{"formula": "rutile vanadium(IV) oxide", "sg": "#136", "case": "[110], [001] shear strain component = +3.6%", "xc": "LDA", "net magnetic moment [μB per atom]": 0.3}
{"formula": "Cr2CoSe4", "sg": "#12", "case": "(001) biaxial strain, ε = +3%", "xc": "vdW-DF-C09", "net magnetic moment [μB per atom]": 1.0}
{"formula": "TaVSi6C8", "sg": "Pm", "case": "+3% uniaxial strain along [100]", "xc": "optB88-vdW", "net magnetic moment [μB per atom]": 0.1}
{"formula": "CoTi", "sg": "#221", "case": "uniaxial strain ∥ [111]: -2.4%", "xc": "BEEF-vdW", "remark": "doubtful", "net magnetic moment [μB per atom]": 0.4}
{"formula": "Hg3MnSe4", "sg": "#215", "case": "AFM, alternating (111) planes", "xc": "r2SCAN", "net magnetic moment [μB per atom]": 0.0}
{"formula": "Ni3CoPt4Mn", "sg": "#44", "case": "(001) biaxial strain, ε = +3%", "xc": "PBEsol", "net magnetic moment [μB per atom]": 0.9}
{"formula": "NbCrSr2O6", "sg": "#12", "case": "AFM, alternating (001) planes", "xc": "PBEsol", "net magnetic moment [μB per atom]": 0.0}
{"formula": "Ni7PtCoMn3", "sg": "#25", "xc": "r2SCAN", "net magnetic moment [μB per atom]": 1.5}
{"formula": "BiNiF5", "sg": "#15", "case": "↑↑↓↓ spin order", "xc": "r2SCAN", "net magnetic moment [μB per atom]": 0.0}
{"formula": "NiPd", "sg": "#63", "case": "magnetic ordering: ferromagnetic", "xc": "r2SCAN", "net magnetic moment [μB per atom]": 0.5}
{"formula": "BaNiBiO6", "sg": "P312", "case": "on the lattice of BaPtBiO6", "xc": "PBEsol", "net magnetic moment [μB per atom]": 0.1}
{"formula": "Ag5CoSn2", "sg": "R3m", "xc": "HSE06", "net magnetic moment [μB per atom]": 0.3}
{"formula": "RuMnCaSi2", "sg": "#119", "case": "collinear up-up-down state", "xc": "HSE06", "net magnetic moment [μB per atom]": 0.2}
{"formula": "full-Heusler AlCo2Mn", "case": "(110) biaxial strain, ε = -1.6%", "xc": "r2SCAN", "net magnetic moment [μB per atom]": 1.0, "experimental value": "unstrained AlCo2Mn (Fm-3m): saturation moment per atom = 1 μB"}
{"formula": "V2La5O12", "sg": "#12", "case": "AFM, alternating (110) planes", "xc": "r2SCAN", "net magnetic moment [μB per atom]": 0.1}
{"formula": "AlFe2LaO6", "sg": "#123", "xc": "HSEsol", "net magnetic moment [μB per atom]": 0.9}
{"formula": "Ce2Ru2Al2C", "sg": "C2/m", "case": "-1% uniaxial strain along [100]", "xc": "r2SCAN", "remark": "doubtful: the cells may be in different spin or electronic states, so their differences needn't come from the stated change", "net magnetic moment [μB per atom]": 0.2}
{"formula": "Al6Ga2Fe", "sg": "#189", "xc": "r2SCAN+SOC", "net magnetic moment [μB per atom]": 0.1}
{"formula": "SnCo", "sg": "#221", "case": "at the lattice parameters of CoAl", "xc": "HSE06", "remark": "doubtful", "net magnetic moment [μB per atom]": 0.4}
{"formula": "FeIr8", "sg": "#139", "xc": "PBEsol", "net magnetic moment [μB per atom]": 0.2}
{"formula": "VZrSnS6", "sg": "#156", "xc": "PBEsol", "net magnetic moment [μB per atom]": 0.1}
{"formula": "PdMnFe2", "sg": "#225", "case": "15 GPa", "xc": "r2SCAN", "net magnetic moment [μB per atom]": 2.4}
{"formula": "Ni3CoSe4", "sg": "#215", "case": "under biaxial strain of -1.5% in the (110) plane, other dimensions fixed", "xc": "PBEsol", "net magnetic moment [μB per atom]": 0.2}
{"formula": "SnCr2CdO6", "sg": "#146", "xc": "DD-RSH-CAM", "net magnetic moment [μB per atom]": 0.6}
{"formula": "InPt4Fe3", "sg": "#47", "xc": "HISS", "net magnetic moment [μB per atom]": 1.4}
{"formula": "RuCo3Ir", "sg": "#160", "xc": "LDA", "net magnetic moment [μB per atom]": 0.7}
{"formula": "Fe2CoSn", "sg": "F-43m", "xc": "MS1", "net magnetic moment [μB per atom]": 1.3}
{"formula": "MnGe", "sg": "P213", "case": "-1% biaxial strain in the (111) plane", "xc": "r2SCAN", "net magnetic moment [μB per atom]": 1.2, "experimental value": "unstrained MnGe (B20, P213): saturation moment per atom = 0.95 μB (in a saturating field, 5 K, approximate; field-induced technical saturation above about 13 T, helimagnet, magnetization curves)"}
{"formula": "NiCo3", "sg": "#187", "xc": "AM05", "net magnetic moment [μB per atom]": 1.3}
{"formula": "Sr3NiSb2O9", "sg": "P-3m1", "xc": "revTPSS", "net magnetic moment [μB per atom]": 0.1}
{"formula": "Au5Cr3", "sg": "#65", "case": "4 GPa", "xc": "HSE06", "remark": "not the ground state", "net magnetic moment [μB per atom]": 1.7}
{"formula": "Cs2MnCl5Br", "sg": "I4mm", "case": "spins up-up-down", "xc": "HSE12s", "net magnetic moment [μB per atom]": 0.1}